First-principles data

DD-PBE0 on HSE06 geometries run on monoclinic zirconia, Ge replacing Zr neighboring Ga replacing Zr, charge 0, spin 1/2, about C1 symmetry, nucleus: Zr with 7 O at 2.04 to 2.37 Å, 4.83 Å from the atom with the most spin (remark: a lower, rearranged state exists) finished: C_Q(⁹¹Zr) = -34.0 MHz, integrated spin magnetization in the atom's Voronoi volume = 0.000 electrons